* Ba₂CoH₆O₆ (P2₁/c), under biaxial strain of +1.2% in the (010) plane: SevenNet-l3i5 (machine-learned potential) elastic strain energy 0.562 meV per atom, mean in-plane stress σ∥ (positive = tensile) 0.665 GPa
* berlinite (AlO₄P) (P3₁21), under biaxial strain of +1.6% in the (0001) plane: CHGNet 0.3.0+D3(BJ) (machine-learned potential) elastic strain energy 0.910 meV per atom, mean in-plane stress σ∥ (positive = tensile) 0.725 GPa
* 3R-MoSSe (R3m), under biaxial strain of -2% in the (0001) plane: GFN1-xTB (tight binding) (remark: doubtful: it relaxed to a cell whose proportions differ from the given one's by over 8%) elastic strain energy 8.163 meV per atom, mean in-plane stress σ∥ (positive = tensile) -3.641 GPa
* Cd₄Hg₂STe₅ (P3m1), uniaxial strain ∥ [0001]: +1%: GGA-PBE elastic strain energy 0.451 meV per atom, axial stress under uniaxial loading (tensile positive) 0.501 GPa
* Ga₂In₂SSe₃ (P3m1), uniaxial strain ∥ [112̄0]: -1%: PBEsol+D3 elastic strain energy 0.535 meV per atom, axial stress under uniaxial loading (tensile positive) -0.704 GPa
* anatase (O₂Ti), +2% [110] uniaxial strain, lateral dimensions fixed: GFN1-xTB (tight binding) elastic strain energy 3.240 meV per atom, axial stress under uniaxial loading (tensile positive) 4.975 GPa
* Ge₃Mo₂Si₅W₂ (Pm), uniaxial strain ∥ [010]: +2%: GGA-PBEsol elastic strain energy 6.979 meV per atom, axial stress under uniaxial loading (tensile positive) 8.042 GPa
* wurtzite Si₀.₅Ge₀.₅, uniaxial strain ∥ [112̄0]: -1.2%: PET-OMAD-S (machine-learned potential) elastic strain energy 1.266 meV per atom, axial stress under uniaxial loading (tensile positive) -1.588 GPa